At the PBE level, Ti6AlSiC4 (space group P-6m2) (+3% biaxial (0001) strain at constant perpendicular cell length) shows a calculated E_gap of 0.00 eV. According to r2SCAN, hexagonal vanadium disilicide (-0.8% [11-20] uniaxial strain) has a calculated E_gap of 0.00 eV. As measured, unstrained VSi2 (P6222) has a band gap of 0 eV (a metal, no gap).